Calculated properties

Crystal & Space group & Method & Result \\
\hline
ZrTiO4 & I41/amd & MACE-MPA-0+D3(BJ) (machine-learned potential) & average volume per atom 12.5 Å³ per atom \\
rhombohedral zinc gallium sulfide & No. 160 & MACE-MPA-0+D3(BJ) (machine-learned potential) & heat of formation -0.72 eV per atom \\
orthorhombic CaPbRu2O6 & No. 44 & MACE-MPA-0 (machine-learned potential) & lowest zone-center optical phonon frequency (negative if imaginary) 63.21 cm-1 \\
monoclinic Ag2CuSn & No. 11 & PET-OMat-S (machine-learned potential) & average volume per atom 17.9 Å³ per atom \\